r²SCAN predicts that a vanadium atom occupying a C lattice site in silicon carbodiimide nitride (#41) (remark: this charge state isn't settled) has a net atomic charge of V from Bader analysis, defect charge state -1 of 1.80 e. r2SCAN ΔSCF on r2SCAN+rVV10 geometries predicts that a C atom (in a molecule with no bond to the surface; bonded to H, 2 C and Ru; one of 8 alike) of intact adsorbed Ru(EtCp)2 on hydroxylated α-Al₂O₃ (0001) facet with bridge-bonded OH at a surface concentration of 15.3/nm² (coverage = 0.73/nm2) (remark: its lab check passed, but had no case like this) has a C 1s core-level binding energy (CLBE, from the surface's pre-adsorption vacuum level, aligned to one measured peak) of 288.88 eV. HSE gives a Wᵢ center in alpha-gallium nitride (charge +1, spin 1/2, about Cs symmetry, nucleus: Ga with 4 N at 1.93 to 1.96 Å, 4.01 Å from the atom with the most spin, mean of 2 alike) a Voronoi spin population of the atom of 0.002 electrons and a d-orbital spin population in the atom's PAW sphere of 0.001 electrons. GGA-PBEsol predicts that Ptᵢ migration in 3C-silicon carbide (#216) (path: the lowest for long-range travel, charge +2) (remark: a rival form or path lies close; not checked against measurements) has a migration volume (positive if pressure raises the barrier) of -4.5 Å³, a lowest slope of migration energy vs. tensile biaxial strain in the (001) plane among hop orientations of -106 meV/%, a biaxial strain sensitivity of the activation energy for migration, (001) plane, tension positive, signed maximum over orientations of 325 meV/%, a lowest (signed) strain coefficient of the migration energy among orientations, under uniaxial tension along [110] of -119 meV/% and a highest change in migration barrier per unit tensile strain over all orientations, uniaxial stress along [110] of 301 meV/%.